Formula, Symmetry, System, Method, Remark, Result
TaAlB, C2/c, "Cl substituting for B, 1 in 10", HSE, -, DOS within ~0.4 eV of EF 0.245 states/eV per atom
RbAmCO₅, P6₃/mmc, -, r²SCAN, doubtful, DOS within ~0.4 eV of EF 0.334 states/eV per atom; spin polarization near the Fermi level 100 %
titanium(II) sulfide (TiS), P6̄m2, "Mo_Ti, 1 out of 18", GGA-PBEsol, -, DOS within ~0.4 eV of EF 0.369 states/eV per atom
Nb₇Rh₆, R3̄m, -, r²SCAN, -, DOS within ~0.4 eV of EF 0.856 states/eV per atom
MoCu₂Ru₂Ni₃, Pmm2, -, AM05, -, DOS within ~0.4 eV of EF 1.105 states/eV per atom
CsCl-type nickel monoaluminide, -, -, r²SCAN, -, DOS within ~0.4 eV of EF 0.407 states/eV per atom
NbRh, P4/mmm, "Li_Nb, 1 out of 16", HSE, -, DOS within ~0.4 eV of EF 0.660 states/eV per atom
Ti₇Co₆, R3̄m, -, GGA-PBEsol, -, DOS within ~0.4 eV of EF 1.111 states/eV per atom
SnGe₄Si, P1, -, LDA, -, DOS within ~0.4 eV of EF 0.063 states/eV per atom
CoAl₁₁, P3̄m1, "Al_Co×, 48 atoms per supercell", HSE12s, -, DOS within ~0.4 eV of EF 0.370 states/eV per atom; spin polarization near the Fermi level -2.45 %; max. atomic spin moment ms 1.718 μ_B
Ti₆Ir₇Al₁₆, Fm3̄m, "Rh_Ir (site 2 of 2), 1 out of 7", GGA-PBEsol, -, DOS within ~0.4 eV of EF 0.542 states/eV per atom
CaAu, Cmcm, "V_Ca×, 24 atoms per supercell", LDA, -, DOS within ~0.4 eV of EF 0.476 states/eV per atom